Calculated properties

r2SCAN+rVV10 run on K2Y4Sn2S11 in P4/ncc finished: electrons per atom (filled shells, S 3p) = 4.8, band centre from the valence band top (filled shells, S 3p) = -1.64 eV
r2SCAN+rVV10 run on Sc3SnTe2 in C2/m finished: electrons per atom (filled shells, Sc 3d) = 1.9, band centre from the Fermi level (filled shells, Sc 3d) = -2.63 eV, electrons per atom (filled shells, Sn 5s) = 1.5, band centre from the Fermi level (filled shells, Sn 5s) = -7.81 eV, electrons per atom (filled shells, Sn 5p) = 3.4, band centre from the Fermi level (filled shells, Sn 5p) = -2.17 eV
DFT (r2SCAN) run on La2Pt6SnB in R-3m finished: electrons per atom (filled shells, Sn 5s) = 1.3, band centre from the Fermi level (filled shells, Sn 5s) = -8.83 eV, electrons per atom (filled shells, Sn 5p) = 2.8, band centre from the Fermi level (filled shells, Sn 5p) = -3.92 eV, electrons per atom (filled shells, B 2p) = 2.7, band centre from the Fermi level (filled shells, B 2p) = -5.61 eV
DFT (r2SCAN) run on Sc3Co4Al in Pmmm finished: electrons per atom (filled shells, Sc 3d) = 2.0, band centre from the Fermi level (filled shells, Sc 3d) = -1.83 eV, electrons per atom (filled shells, Co 3d) = 7.9, band centre from the Fermi level (filled shells, Co 3d) = -1.69 eV, electrons per atom (filled shells, Al 3p) = 2.5, band centre from the Fermi level (filled shells, Al 3p) = -3.16 eV
DFT (r2SCAN) run on La2CoAu in R-3m finished: electrons per atom (filled shells, La 5d) = 2.2, band centre from the Fermi level (filled shells, La 5d) = -1.92 eV, electrons per atom (filled shells, La 4f) = 0.2, band centre from the Fermi level (filled shells, La 4f) = -1.29 eV, electrons per atom (filled shells, Co 3d) = 8.0, band centre from the Fermi level (filled shells, Co 3d) = -1.24 eV
r2SCAN+U+rVV10 run on Ni(NH3)2Br2 in C2/m finished: electrons per atom (filled shells, Ni 3d) = 8.3, band centre from the valence band top (filled shells, Ni 3d) = -3.00 eV, electrons per atom (filled shells, N 2p) = 4.3, band centre from the valence band top (filled shells, N 2p) = -5.70 eV, electrons per atom (filled shells, H 1s) = 0.5, band centre from the valence band top (filled shells, H 1s) = -6.85 eV
DFT (r2SCAN) run on VSi2 (vanadium disilicide) in Fddd finished: electrons per atom (filled shells, V 3d) = 4.3, band centre from the Fermi level (filled shells, V 3d) = -2.22 eV, electrons per atom (filled shells, Si 3p) = 2.8, band centre from the Fermi level (filled shells, Si 3p) = -4.98 eV
r2SCAN+rVV10 run on C18H16ClN3O2 in P-1 finished: electrons per atom (filled shells, N 2p) = 3.3, band centre from the valence band top (filled shells, N 2p) = -4.44 eV, electrons per atom (filled shells, Cl 3p) = 5.1, band centre from the valence band top (filled shells, Cl 3p) = -3.52 eV